First-principles data

hybrid DFT (HSE06) gives Al3 Ga1 N6 Sc2 [C2/m, monoclinic] (remark: doubtful: it includes the strain energy of another functional's geometry) a formation energy referenced to the R-3m phases of ScAlN2 and GaAlN2 of 5.144 meV per atom.